DFT results

Compound; Space group; Method; Formation energy [eV/atom]
ordered Sr0.5Ca0.5; Pm-3m; PBEsol; 0.0